Simulation summary

compound & case & theory & remark & result \\
\hline
amorphous Si3N4 with 4.3 NH2 and 4.3 NH per nm² & band of the antisymmetric N-H stretch of weakly hydrogen-bonded NH2 bonded to Si (mixed with the symmetric N-H stretch of hydrogen-bonded NH2 bonded to Si; one mode per cell) at the reacting site before the step N-H* + HfCl4 → N-HfCl3* + HCl, 1.2 nm² cell & r2SCAN+rVV10 & not checked against measurements; one small patch, and a learned potential made the glass & infrared intensity (per cell, field normal to the surface) 2.8 km/mol \\
SiO2 (amorphous, surface OH: 4.1 nm⁻²) & band of the antisymmetric Si-O stretch of O bonded to two Si (the lower in wavenumber of 2 such; one mode per cell) at the reacting site after the step O-H* + O-SiMe2(NMe2)* → (O)2SiMe2* + HNMe2 (earlier: SiMe2(NMe2)2 binds at O-H and loses NMe2 as HNMe2), 1.5 nm² surface cell & GGA-PBEsol & not checked against measurements; one small patch, and a learned potential made the glass; the product may have lower forms; rough, from few k-points & infrared intensity (per cell, summed over both in-plane directions) 430 km/mol \\